InGeSe [R-3m, No. 166] | HSE06 | calculated minimum direct band gap: 0.75 eV | calculated band gap with SOC: 0.72 eV
Ba3ZnO4 [R-3c, No. 167] | HSE06 | calculated minimum direct band gap: 3.49 eV
InAlTe3 [Cm, No. 8] | HSE06 | calculated minimum direct band gap: 1.47 eV
LaSnF7 [P21/c] | HSE06 | calculated minimum direct band gap: 7.83 eV
ZnCr2O4 [Fd-3m] | HSE06 | calculated minimum direct band gap: 4.60 eV
RbGe3As3 [Pnma] | HSE06 | calculated minimum direct band gap: 1.34 eV
K3Cr11S18 [C2/m, No. 12] | HSE06 | calculated minimum direct band gap: 2.31 eV
anticotunnite Na2S | HSE06 | calculated minimum direct band gap: 3.28 eV